Cs3AuCl2 (space group I4/mmm) by MACE-MPA-0 (machine-learned potential) (remark: without LO-TO splitting) -> highest optical phonon frequency at Γ 101 cm⁻¹